crystal	space group	system	theory	remark	result
rhodium silicide (RhSi)	Pnma	interstitial Si	r2SCAN	not checked against measurements	migration volume (along b) 1.3 Å³; Vineyard attempt frequency (along b) 1.7 THz; magnitude of the saddle's imaginary frequency (along b) 4.2 THz
OsAl	Pm-3m	Al monovacancy	r2SCAN	not checked against measurements; its lowest form is Os vacancy plus Os on Al's site; uses lower magnetic states in which it wasn't relaxed	migration volume 0.3 Å³; Vineyard attempt frequency 45 THz; magnitude of the saddle's imaginary frequency 2.3 THz